Computed values

AlGa2In2Sb5 in Imm2; DFT-HSE06; computed smallest direct gap: 0.695 eV
Ta2Ru3VN6 in P-6m2, on the lattice of Ta2Nb3VN6; DFT-HSE06; computed band gap: 0.00 eV
LiSe5S3 in P1; rVV10; average DOS within approximately ±0.4 eV of the Fermi level: 0.285 states/eV per atom; Hill-averaged shear modulus G_H: 8.32 GPa; isotropic Young's modulus in the Voigt–Reuss–Hill (VRH) scheme: 22.53 GPa; highest Γ-point phonon frequency of the simulation cell: 491.8 cm^-1; formation energy referenced to the C2/m phases of LiSe8 and LiS8: 14.79 meV per atom; Poisson's ratio (Hill): 0.353
CdZn2Pd3Mg3Ba3 in Cm; r2SCAN+SOC (remark: doubtful: it includes the strain energy of another functional's geometry); ΔH_f: -0.44 eV atom⁻¹
MgCaLi2Br5Cl in P1; DFT-r2SCAN; total (electronic + ionic) dielectric constant: 9.0
Sr2AuP in R-3m; DFT (LDA); atomic volume: 28.9 Å3/atom
MoZrGe4 in Cmmm; DFT-HSE06 (remark: doubtful: it includes the strain energy of another functional's geometry); ΔH_f: -0.22 eV atom⁻¹
PNO2Br6 in C2/m; optB88-vdW; lowest Γ-point phonon frequency excluding acoustic modes (imaginary reported as negative): -625.6 cm^-1
In5AgS8 in P-42m; DFT-PBEsol; Debye characteristic temperature from elastic data: 209.8 K
Ca2PtSn in P4/mmm; DFT-PBEsol (remark: doubtful); average DOS within approximately ±0.2 eV of the Fermi level: 0.336 states/eV per atom; mean Fermi velocity ⟨v_F⟩: 8.311 10⁵ m/s
CaRb2Cl2Br2 in I4/mmm; DFT-PBEsol; Debye characteristic temperature from elastic data: 173.7 K
CuAl3As2Se2 in P-4m2; MACE-MPA-0 (machine-learned potential); atomic volume: 22.8 Å3/atom